When the etch step (*Si)2(*SiBr)SiBr + Br2(g) → (*Si)2SiBr2 + *SiBr2 (Br2 breaking the Si-Si dimer bond) on Si(100)-(2×1) surface with every surface dimer terminated by one Br per atom (lateral cell area of 1.18 nm²) is calculated with RPBE//r2SCAN+rVV10 (remark: r2SCAN+rVV10 missed its lab check on barriers; a lower path may exist), the activation energy from the adsorbed state is 1.59 eV, the transition state energy with respect to the separated reactants is 1.71 eV and the overall energy barrier (largest energy rise from any state to any later state) is 2.15 eV.
We ran RPBE//r2SCAN+rVV10 on the reaction O-H* + Si2Cl6 → O-SiCl3* + SiHCl3 (first ligand exchange; SiCl3 = trichlorosilyl) on hydroxylated α-cristobalite SiO2(101) (single silanols, 4.9 OH/nm²) (periodic cell with a 1.63 nm² cross section) (remark: r2SCAN+rVV10 missed its lab check on barriers; a higher saddle may lie on the way) and found that its activation energy from the adsorbed state is 1.58 eV, its TS energy relative to isolated reactants is 2.09 eV, its reverse barrier from the adsorbed products is 2.75 eV and its overall energy barrier including desorption (largest rise from any state to a subsequent one) is 2.09 eV.
When the etch step (*N)2SiF2 + HF(g) → (*N)SiF3 + *NH (HF breaking the Si-N back bond; once the site has reacted with 1 HF; the site also has a dative bond to *NH2) on β-Si3N4(0001) at surface densities of 6.0 F nm⁻² and 6.0 NH nm⁻² (periodic slab with a lateral area of 1.50 nm²) is calculated with HSE06-D3(BJ)//r2SCAN+rVV10 (remark: r2SCAN+rVV10 missed its lab check on barriers; a lower adsorbed state, with the proton already passed, may exist), the activation energy from the adsorbed state is 1.07 eV.
When the reaction SiH2Cl2(g) → SiHCl2* + H* (dissociative adsorption) at the two atoms of one dimer (bare Si and bare Si) on clean Si(001)-(2×1) with one subsurface Ge atom just below the reaction site (2.36 nm² slab cell) is calculated with rev-vdW-DF2//r2SCAN+rVV10 (remark: r2SCAN+rVV10 missed its lab check on barriers), the activation energy from the adsorbed state is 0.29 eV, the ETS relative to separated reactants is -0.17 eV, the ΔE‡_rev is 2.01 eV and the overall activation energy, largest rise from any state to a later one is 0.29 eV.